First-principles data

| Formula | Space group | Case | Functional | Density of states within about 0.2 eV of the Fermi level [states/eV per atom] | Spin polarisation near the Fermi level [%] | Largest spin moment on one atom [μB] |
|---|---|---|---|---|---|---|
| FeCo2AlC | P4/mmm, no. 123 | +2% biaxial strain in the (100) plane | HSE06 | 0.078 | 54.08 | 2.657 |